{"formula": "w-aluminium nitride", "case": "Pt-on-Al substitution (Pt_Al), charge 0, spin 3/2, about C3v symmetry, nucleus: Al with 4 N at 1.89 to 1.91 Å, 5.02 Å from the atom with the most spin", "xc": "DD-PBE0 on HSE06 geometries", "remark": "the isotropic part lacks core polarization", "isotropic ²⁷Al hyperfine coupling a [MHz]": 2.61, "axial ²⁷Al hyperfine coupling b (A∥ = a + 2b) [MHz]": 0.43}